DFT results

With r²SCAN+rVV10, we obtain for Na$_{3}$YCl$_{6}$ (space group R3) a net spin moment of 0.00 μ_B/atom.
With r²SCAN+rVV10, we obtain for LaZrSn (space group I4/mmm) a net spin moment of 0.61 μ_B/atom.
With r²SCAN+rVV10, we obtain for Ca$_{2}$PCl (space group R-3m) a net spin moment of 0.00 μ_B/atom.
Calculations on NaAlF4 (space group C2) with r²SCAN yield a net spin moment of 0.00 μ_B/atom.
Calculations on CuAlSiTe$_{4}$ (space group I-4) with r²SCAN+rVV10 yield a net spin moment of 0.00 μ_B/atom.
Calculations on inverse spinel Mg$_{2}$SnO$_{4}$ (space group Imma) with r²SCAN+rVV10 yield a net spin moment of 0.00 μ_B/atom.
With r²SCAN, we obtain for La$_{2}$Th$_{3}$N$_{4}$ (space group R-3m) a net spin moment of 0.14 μ_B/atom.
Calculations on Ba$_{2}$SrPd$_{2}$ (space group R-3) with r²SCAN yield a net spin moment of 0.00 μ_B/atom.